Simulation summary

ωB97M-V//ωB97X-D3(BJ) run on removal of a neutral CO fragment from Mo(C₂H₄)(CO)₅⁺ in vacuum to leave Mo(C₂H₄)(CO)₄⁺ (remark: not checked against measurements; far from the other functionals) finished: energy change on dissociation at 0 K = 1.36 eV